Calculated properties

rhombohedral TlAsTe2(11-20) (R3m, No. 160), 10.4 Å film / HSE06 / computed lowest direct bandgap 1.407 eV
MgCd4O5 (I4/mmm) / r²SCAN+D4 / average volume per atom 12.3 Å^3/atom
tetragonal Sc5PtIn4(110) (P4/mmm, No. 123), 9.2 Å film / SG4 / density of electronic states g(E) within roughly 0.2 eV on either side of the Fermi level 0.808 states/eV per atom
orthorhombic La3AgN (Cmcm, No. 63) / PBEsol / density of electronic states g(E) within roughly 0.4 eV on either side of the Fermi level 0.936 states/eV per atom